| Compound | Case | Theory | Remark | Result |
|---|---|---|---|---|
| amorphous In-Ga-Zn oxide (In:Ga:Zn = 1:4:1) | Ga atom (bonded to 4 O; 3.54 Å from the defect) at an O vacancy holding one H (charge -1; as H on metal; the missing O was bonded to 3 Ga; nearest metals Ga at 1.7 Å, Ga at 1.7 Å, Ga at 1.7 Å, Ga at 3.5 Å and Ga at 3.7 Å) | LAK on r2SCAN geometries | such values missed their lab check; a learned potential made the glass; metals trap two of the electrons, and in HSE06 such forms are almost never as stable as charge +1 | C_Q (e²qQ/h) of ⁷¹Ga -20.8 MHz |
| amorphous phase of In-Ga-Zn-O with 2:3:1 cation stoichiometry | Ga atom (bonded to 4 O; 3.46 Å from the defect) at interstitial H (charge -1; as a hydroxyl; nearest metals In at 2.3 Å, Ga at 2.5 Å, Ga at 2.6 Å, Ga at 2.7 Å and Zn at 3.0 Å) | LAK on r2SCAN geometries | such values missed their lab check; a learned potential made the glass; metals trap two of the electrons, and in HSE06 such forms are almost never as stable as charge +1; includes a lasting rearrangement of the glass; the sign means little, as η is near 1 | C_Q (e²qQ/h) of ⁷¹Ga -14.3 MHz |
| amorphous form of InGaZnO4 | Ga atom (bonded to 4 O; 3.29 Å from the defect) at an O vacancy with one H 4.2 Å away (charge -1; as H on metal; the missing O was bonded to 2 In, 1 Ga and 1 Zn; the metals nearest to the vacant site are In at 1.6 Å, In at 2.0 Å, Zn at 2.2 Å, Ga at 3.3 Å and Ga at 3.4 Å) | r²SCAN | such values missed their lab check; a learned potential made the glass; metals trap two of the electrons, and in HSE06 such forms are almost never as stable as charge +1 | C_Q (e²qQ/h) of ⁷¹Ga -11.7 MHz; quadrupolar asymmetry parameter η_Q 0.66 |
| amorphous Ga-Zn oxide (Ga:Zn = 1:1) | Ga atom (bonded to 4 O; 3.38 Å from the defect) at interstitial H (charge +1; as a hydroxyl; nearest metals Ga at 2.4 Å, Zn at 2.7 Å, Ga at 2.8 Å, Zn at 2.8 Å and Ga at 3.4 Å) | LAK on r2SCAN geometries | such values missed their lab check; a learned potential made the glass | C_Q (e²qQ/h) of ⁷¹Ga 21.3 MHz |
| amorphous oxide of Ga and Zn in the atomic ratio 2:1 | Ga atom (bonded to 5 O; 3.61 Å from the defect) at an O vacancy (charge 0; the missing O was bonded to 2 Ga and 2 Zn; nearest metals Zn at 1.6 Å, Zn at 1.6 Å, Ga at 1.9 Å, Ga at 2.5 Å and Ga at 3.5 Å) | r²SCAN | such values missed their lab check; a learned potential made the glass | C_Q (e²qQ/h) of ⁷¹Ga 7.9 MHz; quadrupolar asymmetry parameter η_Q 0.78 |
| amorphous phase of In-Ga-Zn-O with 1:2:1 cation stoichiometry | Ga atom (bonded to 4 O; 3.04 Å from the defect) at an O vacancy (charge +2; the missing O was bonded to 2 Ga and 1 Zn; nearest metals Zn at 2.1 Å, Ga at 2.3 Å, Ga at 2.9 Å, Ga at 3.0 Å and Zn at 3.7 Å) | r²SCAN | such values missed their lab check; a learned potential made the glass | C_Q (e²qQ/h) of ⁷¹Ga 31.9 MHz; quadrupolar asymmetry parameter η_Q 0.24 |
| amorphous oxide of In and Ga in the atomic ratio 1:5 | Ga atom (bonded to 4 O; 3.62 Å from the defect) at an O vacancy (charge +2; the missing O was bonded to 3 Ga; nearest metals Ga at 2.0 Å, Ga at 2.0 Å, Ga at 2.3 Å, Ga at 2.8 Å and Ga at 3.0 Å) | HSE06 on r2SCAN geometries | such values missed their lab check; a learned potential made the glass | C_Q (e²qQ/h) of ⁷¹Ga 18.3 MHz |
| amorphous oxide of In and Ga in the atomic ratio 1:1 | Ga atom (with a share of the trapped electrons; neighbours O at 1.89, 1.90 and 1.94 Å; nearest metal In at 2.66 Å; 1.97 Å from the defect) at an O vacancy holding one H (charge -1; as H on metal; the missing O was bonded to 1 In and 2 Ga; nearest metals Ga at 2.0 Å, Ga at 2.2 Å, In at 2.3 Å, In at 2.8 Å and In at 3.5 Å) | LAK on r2SCAN geometries | such values missed their lab check; a learned potential made the glass; metals trap two of the electrons, and in HSE06 such forms are almost never as stable as charge +1; includes a lasting rearrangement of the glass | C_Q (e²qQ/h) of ⁷¹Ga -26.0 MHz; quadrupolar asymmetry parameter η_Q 0.32 |
| amorphous oxide of Ga and Zn in the atomic ratio 1:2 | Ga atom (neighbours O at 1.84, 1.86 and 1.87 Å; H at 1.66 Å; nearest metal Zn at 2.71 Å; 1.66 Å from the defect) at an O vacancy holding one H (charge +1; as H on metal; the missing O was bonded to 1 Ga and 2 Zn; nearest metals Ga at 1.7 Å, Zn at 1.9 Å, Zn at 3.3 Å, Zn at 3.3 Å and Ga at 3.3 Å) | HSE06 on r2SCAN geometries | such values missed their lab check; a learned potential made the glass | C_Q (e²qQ/h) of ⁷¹Ga -17.2 MHz; quadrupolar asymmetry parameter η_Q 0.82 |
| amorphous In-Ga-Zn oxide (In:Ga:Zn = 3:1:2) | Ga atom (bonded to 4 O; 3.75 Å from the defect) at two interstitial H from a split H2 (charge 0; as one H on metal and a hydroxyl; the metals nearest to either H are Zn at 1.6 Å, Zn at 1.9 Å, Ga at 2.3 Å, Zn at 2.5 Å and In at 2.7 Å) | LAK on r2SCAN geometries | such values missed their lab check; a learned potential made the glass; includes a lasting rearrangement of the glass | C_Q (e²qQ/h) of ⁷¹Ga 11.4 MHz |
| amorphous oxide of In and Ga in the atomic ratio 1:2 | Ga atom (bonded to 4 O; 3.84 Å from the defect) at an O vacancy (charge 0; the missing O was bonded to 3 Ga; nearest metals Ga at 1.5 Å, In at 2.2 Å, Ga at 2.8 Å, Ga at 2.9 Å and Ga at 3.4 Å) | HSE06 on r2SCAN geometries | such values missed their lab check; a learned potential made the glass | C_Q (e²qQ/h) of ⁷¹Ga 17.4 MHz |
| amorphous oxide of Ga and Zn in the atomic ratio 5:1 | Ga atom (bonded to 4 O at 1.80 to 1.85 Å), melt-quench model no. 7, without defects | r2SCAN with semicore states | such values missed their lab check; a learned potential made the glass | C_Q (e²qQ/h) of ⁷¹Ga 14.3 MHz |
| amorphous phase of In-Ga-Zn-O with 3:2:1 cation stoichiometry | Ga atom (bonded to 4 O at 1.85 to 1.90 Å), melt-quench model no. 3, without defects | LAK on r2SCAN geometries | such values missed their lab check; a learned potential made the glass | C_Q (e²qQ/h) of ⁷¹Ga 10.6 MHz |
| amorphous form of Ga2O3 | Ga atom (bonded to 5 O; 2.90 Å from the defect) at interstitial H (charge -1; as a hydroxyl; nearest metals Ga at 2.4 Å, Ga at 2.5 Å, Ga at 2.7 Å, Ga at 2.9 Å and Ga at 3.2 Å) | LAK on r2SCAN geometries | such values missed their lab check; a learned potential made the glass; metals trap two of the electrons; includes a lasting rearrangement of the glass | C_Q (e²qQ/h) of ⁷¹Ga -15.5 MHz |
| amorphous phase of In-Ga-Zn-O with 2:1:2 cation stoichiometry | Ga atom (bonded to 5 O; 3.97 Å from the defect) at interstitial H (charge -1; as H on metal; nearest metals Zn at 1.7 Å, Zn at 1.8 Å, In at 3.0 Å, Ga at 3.0 Å and In at 3.2 Å) | HSE06 on r2SCAN geometries | such values missed their lab check; a learned potential made the glass; usually not the lowest form at this charge; the sign means little, as η is near 1 | C_Q (e²qQ/h) of ⁷¹Ga -17.0 MHz |
| amorphous In-Ga-Zn oxide (In:Ga:Zn = 4:1:1) | Ga atom (bonded to 4 O at 1.79 to 1.93 Å), defect-free, quenched sample 5 | LAK on r2SCAN geometries | such values missed their lab check; a learned potential made the glass | C_Q (e²qQ/h) of ⁷¹Ga 25.7 MHz |
| amorphous phase of In-Ga-Zn-O with 3:1:1 cation stoichiometry | Ga atom (bonded to 5 O; 2.69 Å from the defect) at interstitial H (charge +1; as a hydroxyl; nearest metals In at 2.6 Å, Ga at 2.7 Å, In at 2.7 Å, In at 2.8 Å and In at 2.8 Å) | LAK on r2SCAN geometries | such values missed their lab check; a learned potential made the glass | C_Q (e²qQ/h) of ⁷¹Ga 10.0 MHz |
| amorphous Ga-Zn oxide (Ga:Zn = 1:5) | Ga atom (bonded to 4 O at 1.80 to 1.92 Å), defect-free, quenched sample 3 | r2SCAN with semicore states | such values missed their lab check; a learned potential made the glass | C_Q (e²qQ/h) of ⁷¹Ga 13.7 MHz |
| amorphous In-Ga oxide (In:Ga = 3:1) | Ga atom (bonded to 4 O; 3.81 Å from the defect) at an O vacancy (charge +2; the missing O was bonded to 3 In and 1 Ga; nearest metals In at 2.2 Å, Ga at 2.2 Å, In at 2.3 Å, In at 2.5 Å and In at 3.3 Å) | r²SCAN | such values missed their lab check; a learned potential made the glass; the structure isn't a minimum in HSE06 | C_Q (e²qQ/h) of ⁷¹Ga 13.3 MHz; quadrupolar asymmetry parameter η_Q 0.83 |
| amorphous phase of In-Ga-Zn-O with 2:1:3 cation stoichiometry | Ga atom (bonded to 4 O at 1.82 to 1.89 Å) (the higher in coupling of 2 such), melt-quench model no. 3, without defects | LAK on r2SCAN geometries | such values missed their lab check; a learned potential made the glass | C_Q (e²qQ/h) of ⁷¹Ga -11.7 MHz |
| amorphous In-Ga-Zn oxide (In:Ga:Zn = 1:1:2) | Ga atom (bonded to 4 O; 2.80 Å from the defect) at interstitial H (charge +1; as a hydroxyl; nearest metals Zn at 2.3 Å, Zn at 2.4 Å, Ga at 2.8 Å, Zn at 3.1 Å and Ga at 3.2 Å) | LAK on r2SCAN geometries | such values missed their lab check; a learned potential made the glass; the sign means little, as η is near 1 | C_Q (e²qQ/h) of ⁷¹Ga 11.5 MHz |